First-principles data

With HSE06, we obtain for a Si vacancy near the SiO2/4H-SiC(1-100) interface (4H-SiC side of interface 1, depth 2.8 Å, site with 4 C neighbors) (remark: one site in one model; this method missed its lab check) an isotropic C-13 hyperfine parameter of the atom with the largest spin population, charge -3 of 123.6 MHz.